rhombohedral PbSrF4 (No. 166), on the lattice of SrCaF4 / HSE06 / calculated energy band gap: 5.68 eV
CoB2 (Pmmn) / HSE06 / calculated energy band gap: 0.00 eV
tetragonal LuSi2NbO8 (No. 119) / DD-r2SCANH / calculated energy band gap: 5.11 eV
cubic AgLaMgNa (No. 216), on the lattice of CaMgLaAg / WC / calculated energy band gap: 0.00 eV
monoclinic Sr4Zn2SbAsBi2 (No. 8) / HSE06 / calculated energy band gap: 0.60 eV
Ca2HgSSe2 (Cmc21) / HSE06 / calculated energy band gap: 2.39 eV
rhombohedral NbLi3S3Te (No. 160), +2% biaxial strain in the (0001) plane, other dimensions held / DSH / calculated energy band gap: 4.44 eV
Ag2ZnPbS4 (I-4), -1.5% biaxial strain in the (001) plane, other dimensions held / r2SCAN50 / calculated energy band gap: 3.09 eV